First-principles data

## Cl_N substitution in the TiN(001)/amorphous HfO₂/TiN(001) sandwich containing 5.2 extra O per nm², in the interfacial atomic layer of the electrode at interface 1, 1 Hf and 5 Ti nearest neighbours, areal density 8.6×10¹³ cm⁻²
r²SCAN results
remark: one site in one model; includes another atom's leaving its site; another form of the defect shifts it differently; only its sign was checked against measurements
electron Schottky barrier shift (positive if the effective work function rises): -0.30 eV